Simulation summary

| crystal | symmetry | system | functional | remark | formation energy [eV] |
|---|---|---|---|---|---|
| trigonal SnSi2Ge3 | P3m1, trigonal | neutral tin antisite on the germanium site (next to 1 Si and 3 Sn), supercell size: 24 atoms, reference: pure elements | MACE-MPA-0 (machine-learned potential) | - | 0.47 |
| trigonal Ga3PSb2 | P3m1, trigonal | neutral interstitial gallium, supercell size: 24 atoms, reference: pure elements | DFT-LDA | doubtful: it includes the strain energy of another functional's geometry | 1.59 |
| trigonal ordered Al0.5Ga0.5N | P3m1, trigonal | neutral vacancy on the aluminum sublattice (site 2 of 2), supercell size: 32 atoms, reference: pure elements | RPBE | doubtful: it includes the strain energy of another functional's geometry | 8.64 |
| monoclinic ordered Hf0.5Ti0.5Si2 | P2/c, monoclinic | neutral vacancy on the titanium sublattice, supercell size: 24 atoms, reference: pure elements | SevenNet-l3i5 (machine-learned potential) | - | 3.60 |
| cubic LiPd7 | Fm-3m, cubic | neutral vacancy on the lithium sublattice, 32-atom supercell, Pd-rich conditions | GGA-PBEsol | - | 1.17 |
| GeSiO4 | P21 | neutral F interstitial, 24-atom cell, from the pure elements | GGA-PBEsol | - | 0.32 |
| Cd2AsPSe6 | - | neutral vacancy on the cadmium sublattice (site 2 of 2) in a sheet, supercell size: 30 atoms, reference: pure elements | GGA-PBEsol | doubtful | 2.72 |
| monoclinic ordered Mg0.125Zn0.875O | Pm, monoclinic | neutral vacancy on the oxygen sublattice (site 4 of 8), supercell size: 32 atoms, reference: pure elements | r²SCAN | - | 4.25 |
| tetragonal Sc2Ni2Sn | P4/mbm, tetragonal | neutral vacancy on the tin sublattice, supercell size: 30 atoms, reference: pure elements | GGA-PBEsol | - | 3.08 |
| rhombohedral HfZrCN | R3m, rhombohedral | neutral vacancy on the hafnium sublattice, supercell size: 28 atoms, reference: pure elements | rSCAN | doubtful: it includes the strain energy of another functional's geometry | 5.60 |
| M'-type yttrium orthotantalate | - | neutral yttrium antisite on the tantalum site, supercell size: 24 atoms, reference: pure elements | GGA-PBEsol | - | 4.04 |
| cubic Si5C3 | P-43m, cubic | neutral vacancy on the silicon sublattice (next to 4 Si), 32-atom supercell, Si-rich conditions | PET-OMat-S (machine-learned potential) | - | 1.41 |
| hexagonal ordered Ge1.5Si1.5N4 | P-6, hexagonal | neutral interstitial germanium, supercell size: 28 atoms, reference: pure elements | GGA-PBEsol | - | 4.85 |
| SnSi5C6 | Cm | neutral C vacancy (site 1 of 6), 36-atom cell, from the pure elements | revPBE | doubtful: it includes the strain energy of another functional's geometry | 1.22 |
| monoclinic Cd5S2SeTe2 | Cm, monoclinic | neutral selenium antisite on the sulfur site (site 1 of 2), supercell size: 30 atoms, reference: pure elements | r²SCAN | - | -0.02 |
| orthorhombic ordered W0.25Mo0.75Te2 | Imm2, orthorhombic | neutral tungsten antisite on the molybdenum site (site 1 of 2), supercell size: 24 atoms, reference: pure elements | rev-vdW-DF2 | - | 0.60 |
| rhombohedral In4NP2As | R3m, rhombohedral | neutral vacancy on the indium sublattice (next to 1 N), supercell size: 32 atoms, reference: pure elements | GGA-PBE | doubtful | 3.75 |
| In2GaAl5N8 | P3m1 | neutral Al vacancy (site 5 of 5), 48-atom cell, from the pure elements | PET-OMat-S (machine-learned potential) | - | 8.47 |
| orthorhombic Ti4Pt4Ge3Si | Amm2, orthorhombic | neutral vacancy on the titanium sublattice (site 2 of 3), supercell size: 24 atoms, reference: pure elements | r²SCAN | doubtful: it includes the strain energy of another functional's geometry | 4.43 |
| monoclinic ordered WS1.25Te0.75 | Pm, monoclinic | neutral sulfur antisite on the tungsten site (site 2 of 4), supercell size: 24 atoms, reference: pure elements | SevenNet-0+D3(BJ) (machine-learned potential) | - | 4.24 |
| rhombohedral ordered Al0.2Sc0.8N | R-3m, rhombohedral | neutral vacancy on the nitrogen sublattice (site 3 of 3), supercell size: 40 atoms, reference: pure elements | r²SCAN | - | 4.23 |
| trigonal Ag5HgSbO6 | P-31c, trigonal | neutral vacancy on the silver sublattice (3-fold site), supercell size: 26 atoms, reference: pure elements | r²SCAN | - | 1.28 |
| cubic NbAl12 | Im-3, cubic | neutral vacancy on the aluminum sublattice, 26-atom supercell, Al-rich conditions | GGA-PBE | doubtful: it includes the strain energy of another functional's geometry | 1.41 |
| cubic SrTiO3 | Pm-3m | neutral Ti-on-Sr antisite, 35-atom cell, from the pure elements | DFT-LDA | doubtful: it includes the strain energy of another functional's geometry | 5.66 |
| β-trisilicon tetranitride | P6_3/m, hexagonal | neutral interstitial silicon, 28-atom supercell, Si-rich conditions | r²SCAN | doubtful: it includes the strain energy of another functional's geometry | 7.12 |
| monoclinic ordered Ge0.3Si0.7 | Cm, monoclinic | neutral germanium antisite on the silicon site (site 7 of 7), 30-atom supercell, Si-rich conditions | MS2 | doubtful: it includes the strain energy of another functional's geometry | -0.09 |
| Cd3HgSe2Te2 | P3m1 | neutral Te vacancy (next to 1 Cd and 3 Hg), 32-atom cell, from the pure elements | PET-OMat-S+D3(BJ) (machine-learned potential) | - | 1.64 |
| NbTi3O8 | Pmm2 | neutral O vacancy (site 2 of 6), 24-atom cell, from the pure elements | MACE-MPA-0 (machine-learned potential) | - | 6.18 |
| Hf2SSe2Te | P3m1 | neutral Hf interstitial, 24-atom cell, from the pure elements | r²SCAN+rVV10+SOC | doubtful: it includes the strain energy of another functional's geometry | -0.83 |
| MnBi2Te4 | R-3m | neutral Bi-on-Te antisite (next to 3 Bi), 28-atom cell, from the pure elements | PBE+D3(BJ) | - | 0.49 |
| Ti2CoAl3 | Pmm2 | neutral Al vacancy (site 5 of 6), 48-atom cell, from the pure elements | GGA-PBEsol | - | 2.36 |
| In2GaAlN4 | I-4 | neutral In-on-Al antisite, under +1.5% of biaxial strain in the (001) plane, 32-atom cell, from the pure elements | PBE+D3 | doubtful: it includes the strain energy of another functional's geometry | 3.67 |